First-principles data

Pb6 Se1 Te5 [P-3m1, no. 164], (10-10) facet, 3.9 Å film by r2SCAN meta-GGA → surface energy per unit area 0.42 J/m^2